DFT results

Within HSE06, the arsenic–boron complex (As_Si–B_C) in 4H-SiC (4H polytype, charge +1, spin 1/2, on the quasi-cubic site of C and the quasi-cubic site of Si, about C1 symmetry, nucleus: Si with 3 C at 1.87 to 1.90 Å and 1 B at 2.00 Å, 2.0 Å from the atom with the most spin) (remark: probably depends on the cell's size; the isotropic part lacks core polarization) is found to have a principal ²⁹Si hyperfine value (smallest in size) of 14.2 MHz, a principal ²⁹Si hyperfine value (middle in size) of 15.8 MHz and a principal ²⁹Si hyperfine value (largest in size) of -33.0 MHz.

Substitutional technetium on the silicon site (Tc_Si) in β-Si₃N₄ (charge 0, spin 1/2, about Cs symmetry, nucleus: Si with 4 N at 1.70 to 1.74 Å, 3.01 Å from the atom with the most spin, mean of 2 alike) was studied in HSE06 (remark: the isotropic part lacks core polarization), where its principal ²⁹Si hyperfine value (smallest in size) equals 2.33 MHz, its principal ²⁹Si hyperfine value (middle in size) equals 3.47 MHz and its principal ²⁹Si hyperfine value (largest in size) equals 4.40 MHz.